With HSE06 hybrid DFT, we obtain for Bi substituting for S (site 3 of 3) in Cu3SbS4 (space group Pmn21) (1 in 16) (remark: doubtful: it includes the strain energy of another functional's geometry) a substitution energy E_sub of 2.3 eV.
Calculations on Ta substituting for Zr in CaZrCu2 (space group P4/mmm) (1 in 8) with r2SCAN meta-GGA yield a substitution energy E_sub of 1.0 eV.
Calculations on As substituting for N in GaAlNSb (space group Cc) (1 in 8) with r2SCAN meta-GGA yield a substitution energy E_sub of 0.5 eV.
With r2SCAN meta-GGA, we obtain for Pb substituting for Al (site 2 of 2) in InAl4Te7 (space group Pmn21) (1 in 16) a substitution energy E_sub of 0.4 eV.